When Zn$_{8}$Se$_{2}$Te$_{3}$S$_{3}$ in #6 is calculated with optB86b-vdW (remark: doubtful: it includes the strain energy of another functional's geometry), the Zn$_{4}$SeTe$_{3}$–Zn$_{4}$SeS$_{3}$ mixing energy (R3m endmembers as reference) is 32.09 meV/atom.